Computed values

Within r2SCAN, a (11-20) thin film of gadolinium(III) oxide (about 7 Å thick, with La for the outermost Gd) is found to have a maximum atom-resolved spin moment of 6.913 μ_B.

CoNiSi2Ti2(010) (Pmc21) (6.9 Å film) was studied in HSE06, where its electronic density of states near the Fermi level (within about 0.2 eV) equals 0.450 states/eV per atom.